DFT results

We ran DD-PBE0+SOC on YWN$_{3}$ in R3c (uniaxial strain ε = -1% along [11$\bar{2}$0]) and found that its computed band gap is 1.9 eV. When pyrite-type GeN$_{2}$ is calculated with r2SCAN meta-GGA (remark: without LO-TO splitting), the highest phonon wavenumber at q = 0 (without LO–TO splitting) is 984 cm^-1. When Ga$_{3}$AlAs$_{2}$Sb$_{2}$ in Pmm2 is calculated with HSE06 hybrid DFT, the unit-cell parameter a is 4.186 Å, the b lattice parameter is 4.187 Å, the lattice constant c is 11.82 Å, the theoretical density is 5.044 g/cm³, the avg. NN distance r$_{NN}$ is 2.533 Å and the shortest center-to-vertex distance in the Al coordination polyhedron is 2.498 Å. We ran DFT (PBEsol) on InNi$_{2}$Sn in P4/mmm and found that its electronic DOS in a window of about ±0.2 eV centered on the Fermi energy is 0.328 states/eV per atom, its mean Fermi velocity ⟨v$_{F}$⟩ is 7.278 10⁵ m/s, its G$_{Hill}$ is 33.92 GPa, its polycrystalline Young's modulus (Hill) is 93.68 GPa, its C11 is 183.3 GPa and its C12 is 97.22 GPa. We ran N12 on CdSiP$_{2}$ chalcopyrite and found that its lowest q = 0 optical phonon frequency ν$_{opt}$ (minus sign if imaginary) is 70.88 cm^-1. When TiV$_{2}$Sn in Ama2 (with the lattice vectors of TiNb$_{2}$Sn) is calculated with r2SCAN meta-GGA (remark: doubtful), the avg. NN distance r$_{NN}$ is 2.706 Å and the average of the 14 shortest interatomic distances from the V site is 3.075 Å. We ran r2SCAN meta-GGA on NiRh$_{3}$Al$_{6}$ in Amm2 (remark: doubtful: the cell and its end members may not have kept one structure) and found that its energy relative to the composition-weighted average of Ni$_{2}$Al$_{3}$ and Rh$_{2}$Al$_{3}$ in their I4/mmm forms is 6.716 meV/atom. We ran DFT (PBEsol) on InScCu4 in F-43m and found that its V/N is 14 Å³ per atom. We ran rVV10 on TaWSe$_{3}$S in Pm ((001) plane strained biaxially by +1.5%) and found that its electronic DOS in a window of about ±0.2 eV centered on the Fermi energy is 0.520 states/eV per atom, its strain energy is 6.053 meV/atom and its mean in-plane stress (negative in compression) is 2.983 GPa. We ran r2SCAN meta-GGA on Fe$_{5}$Co in P$\bar{6}$2m and found that its V/N is 10 Å³ per atom. We ran r2SCAN meta-GGA on Ba$_{4}$AsI$_{5}$ in C2/m (remark: without LO-TO splitting) and found that its highest phonon wavenumber at q = 0 (without LO–TO splitting) is 130 cm^-1. When Ti$_{2}$Ni in I4/mmm ((001) plane strained biaxially by -1.2%) is calculated with HSE06 hybrid DFT, the electronic DOS in a window of about ±0.2 eV centered on the Fermi energy is 0.525 states/eV per atom, the mean Fermi velocity ⟨v$_{F}$⟩ is 5.035 10⁵ m/s, the strain energy is 2.035 meV/atom and the mean in-plane stress (negative in compression) is -1.799 GPa.